Crystal & System & Functional & Remark & Energy of removal at the most favourable site found, using surface ligands where any are needed [eV] \\
\hline
H-covered 4H-SiC(0001) face (H:Si = 1:1 in the top layer) after 12.2 H per nm² are replaced by Cl & removal of one surface atom as SiCl(g), surface area of 0.98 nm² per cell & HSE06//r2SCAN+rVV10 & not checked against measurements; a rebuilt layer, which a real surface needn't reach; an upper bound; on the hexagonally stacked one of this polytype's two terraces & 8.05 \\
GaN(10-10) whose top Ga and N atoms carry one OH and one H respectively, after adsorbing 2.0 HCl per nm² & removal of one surface atom as NH3(g), surface area of 0.99 nm² per cell & HSE06//r2SCAN+rVV10 & not checked against measurements; an upper bound & 0.17 \\
SrTiO₃(001) (tetragonal, TiO₂-terminated), bare before adsorption of 7.4 HF per nm² & removal of one surface atom as H2O(g), surface area of 1.21 nm² per cell & rev-vdW-DF2//r2SCAN+rVV10 & not checked against measurements; a rebuilt layer, which a real surface needn't reach; an upper bound & 0.77 \\
GaAs(110) surface carrying 13.3 adsorbed fluorine atoms per nm², with no adsorbates beforehand & removal of one surface atom as GaF(g), surface area of 1.35 nm² per cell & rev-vdW-DF2//r2SCAN+rVV10 & not checked against measurements; a rebuilt layer, which a real surface needn't reach; an upper bound & 3.53 \\
Br-exchanged Ge(110):H (one H per top Ge atom) with 8.8 H per nm² converted to Br & removal of one surface atom as GeBr4(g), surface area of 1.36 nm² per cell & rev-vdW-DF2//r2SCAN+rVV10 & not checked against measurements; a rebuilt layer, which a real surface needn't reach; an upper bound & 2.45 \\
initially bare Ag(100), after adsorbing 0.8 O per nm² & removal of one surface atom as AgO(g), 1.33 nm² cell & r2SCAN+rVV10 & not checked against measurements; an upper bound & 5.26 \\
initially unpassivated palladium (111) surface with fluorine adsorbed to an areal density of 11.4 atoms/nm² & removal of one surface atom as PdF2(g), surface area of 0.79 nm² per cell & rev-vdW-DF2//r2SCAN+rVV10 & not checked against measurements; a rebuilt layer, which a real surface needn't reach; an upper bound; its electronic state is in doubt; r2SCAN+rVV10's magnetism here may be an artefact & 2.91 \\
Cu₂O(111) slab with 9.7 HBr per nm² adsorbed on its originally bare surface & removal of one surface atom as H2O(g), surface area of 1.24 nm² per cell & RPBE//r2SCAN+rVV10 & not checked against measurements; a rebuilt layer, which a real surface needn't reach; an upper bound & 0.43 \\
diamond(111), with one H on each top C atom, after replacing 9.1 H per nm² by F & removal of one surface atom as CF4(g), surface area of 0.88 nm² per cell & rev-vdW-DF2//r2SCAN+rVV10 & not checked against measurements; an upper bound & 8.62 \\
HfN(100) surface carrying 2.5 adsorbed fluorine atoms per nm², with no adsorbates beforehand & removal of one surface atom as HfF(g), surface area of 0.81 nm² per cell & r2SCAN+rVV10 & not checked against measurements; an upper bound & 7.96 \\
fluorinated anatase TiO2(101), with 5.2 terminal F and 5.2 bridging F per nm², after replacing 1.7 O per nm² by 2 F each & removal of one surface atom as TiF4(g), 1.16 nm² cell & r2SCAN+rVV10 & not checked against measurements; a rebuilt layer, which a real surface needn't reach; an upper bound & 1.54 \\
HBr/Si(111)-(2×2) (adatoms plus rest atoms) at 3.9 HBr nm⁻², from the clean surface & removal of one surface atom as SiHBr(g), surface area of 1.53 nm² per cell & RPBE//r2SCAN+rVV10 & not checked against measurements; a rebuilt layer, which a real surface needn't reach; an upper bound & 3.39 \\